First-principles data

Calculations on Sc2PdPtSb2 (space group P-4m2) with PW91 (remark: doubtful: it includes the strain energy of another functional's geometry) yield an energy of mixing from ScPdSb and ScPtSb in the F-43m structure of 1.729 meV/atom.
With PBE, we obtain for Sc₄PdPt₃Sb₄ (space group P4̄3m) (remark: doubtful: it includes the strain energy of another functional's geometry) an energy of mixing from ScPdSb and ScPtSb in the F-43m structure of 0.862 meV/atom.